Simulation summary

1. BeB in P4/nmm: r2SCAN density ρ 2.08 g cm⁻³, atomization energy per atom 4.42 eV atom⁻¹, density of states at the Fermi energy 0.25 per eV per atom
2. H2S3Cl3F3 in P1: r²SCAN+D4 density ρ 2.08 g cm⁻³
3. Ca3Cu2Zn2P4 in P-3m1: r²SCAN+rVV10 density ρ 4.12 g cm⁻³, energy above the convex hull of competing phases 0 meV atom⁻¹, atomization energy per atom 3.88 eV atom⁻¹
4. rock salt LaN in Fm-3m: BEEF-vdW density ρ 6.72 g cm⁻³; vs experimental value: density = 6.73 g/cm³
5. Mo2CdAs2 in R-3: r²SCAN+rVV10 density ρ 7.41 g cm⁻³, atomization energy per atom 3.99 eV atom⁻¹, density of states at the Fermi energy 0.303 per eV per atom
6. Li2C12ICl in P3: r²SCAN+rVV10 density ρ 2.50 g cm⁻³, energy above the convex hull of competing phases 29 meV atom⁻¹, atomization energy per atom 6.56 eV atom⁻¹
7. Ru2CuBe3 in P-3m1: r2SCAN density ρ 7.94 g cm⁻³, atomization energy per atom 4.89 eV atom⁻¹, density of states at the Fermi energy 0.38 per eV per atom
8. Cs2MnVF6 in Pmma: r²SCAN+U density ρ 4.30 g cm⁻³, energy above the convex hull of competing phases 50 meV atom⁻¹
9. B1 CsF: r2SCAN density ρ 4.64 g cm⁻³, atomization energy per atom 3.64 eV atom⁻¹; vs experimental value: density = 4.65 g/cm³, cohesive energy = 164.5 kcal/mol
10. Cr7Mo2N10 in P2/m: r2SCAN density ρ 6.44 g cm⁻³, atomization energy per atom 5.12 eV atom⁻¹, density of states at the Fermi energy 0.13 per eV per atom
11. LiMn6ZnC2 in Imm2: r2SCAN density ρ 5.51 g cm⁻³, atomization energy per atom 3.82 eV atom⁻¹, density of states at the Fermi energy 0.531 per eV per atom
12. CdTeO3 in Aem2: r²SCAN+rVV10 density ρ 6.78 g cm⁻³, atomization energy per atom 3.69 eV atom⁻¹; vs experimental value: CdTeO3 (cubic): density = 5.99 g/cm³
13. MnVF4 in Cmmm: r²SCAN+U density ρ 3.92 g cm⁻³
14. CsCl5 in I4/mmm: r²SCAN+rVV10 density ρ 2.66 g cm⁻³, energy above the convex hull of competing phases 11 meV atom⁻¹, atomization energy per atom 2.17 eV atom⁻¹
15. Ba2NiTeO6 in Fm-3m: r2SCAN density ρ 6.94 g cm⁻³, energy above the convex hull of competing phases 12 meV atom⁻¹, atomization energy per atom 4.91 eV atom⁻¹
16. RbCN in R3m: PBEsol density ρ 2.92 g cm⁻³; vs experimental value: RbCN (cubic, Fm-3m): density = 2.3 g/cm³ (298 K)
17. K2MnTiBr6 in Pmc21: r²SCAN+U+rVV10 density ρ 3.67 g cm⁻³, energy above the convex hull of competing phases 21 meV atom⁻¹
18. BaCo2OS2 in Pmmn: r2SCAN density ρ 4.57 g cm⁻³, energy above the convex hull of competing phases 4 meV atom⁻¹, atomization energy per atom 4.76 eV atom⁻¹
19. ScVO4 in P2/c: r2SCAN density ρ 4.34 g cm⁻³, energy above the convex hull of competing phases 57 meV atom⁻¹, atomization energy per atom 6.43 eV atom⁻¹; vs experimental value: ScVO4 (I41/amd): density = 3600 kg/m³
20. Cs2MnI4 in P21/m: r²SCAN+U+rVV10 density ρ 4.23 g cm⁻³, energy above the convex hull of competing phases 5 meV atom⁻¹
21. TiIr2Si2 in P-3m1: r2SCAN density ρ 10.68 g cm⁻³, atomization energy per atom 6.37 eV atom⁻¹, density of states at the Fermi energy 0.158 per eV per atom
22. Co4NiZn in Amm2: r2SCAN density ρ 9.01 g cm⁻³, energy above the convex hull of competing phases 107 meV atom⁻¹, atomization energy per atom 4.15 eV atom⁻¹, density of states at the Fermi energy 0.54 per eV per atom
23. CsSrRu4As4 in P4/mmm: r²SCAN+rVV10 density ρ 7.07 g cm⁻³, atomization energy per atom 4.80 eV atom⁻¹, density of states at the Fermi energy 0.378 per eV per atom
24. Ca2VSbO6 in Cmc21: r2SCAN density ρ 3.92 g cm⁻³, energy above the convex hull of competing phases -6 meV atom⁻¹, atomization energy per atom 5.56 eV atom⁻¹
25. Be3O(CN2)2 in P3m1: r2SCAN density ρ 2.43 g cm⁻³, atomization energy per atom 5.80 eV atom⁻¹
26. Cu2FeS6 in Pnnm: PBE density ρ 4.39 g cm⁻³, energy above the convex hull of competing phases 55 meV atom⁻¹, atomization energy per atom 3.58 eV atom⁻¹, density of states at the Fermi energy 0.49 per eV per atom
27. Ba3AsI3 in P213: r²SCAN+rVV10 density ρ 5.32 g cm⁻³, energy above the convex hull of competing phases 62 meV atom⁻¹, atomization energy per atom 3.85 eV atom⁻¹
28. Sr2HfO4 in Cmce: r2SCAN density ρ 6.52 g cm⁻³, energy above the convex hull of competing phases 14 meV atom⁻¹, atomization energy per atom 6.49 eV atom⁻¹
29. LaNi2B2 in I4/mmm, without spin polarization: r2SCAN density ρ 6.86 g cm⁻³, atomization energy per atom 5.52 eV atom⁻¹, density of states at the Fermi energy 0.671 per eV per atom
30. Cs3NiCoO5 in P1: r²SCAN+U density ρ 4.31 g cm⁻³
31. Ni4CuAl3 in R-3m: PBE density ρ 6.62 g cm⁻³, atomization energy per atom 4.62 eV atom⁻¹, density of states at the Fermi energy 0.51 per eV per atom
32. CNCl3 in Pnma: r²SCAN+rVV10 density ρ 1.87 g cm⁻³, energy above the convex hull of competing phases 272 meV atom⁻¹, atomization energy per atom 3.27 eV atom⁻¹